DFT results

- TlCuMgSe2 [I-4m2]: DFT-HSE06 calculated smallest direct gap 1.97 eV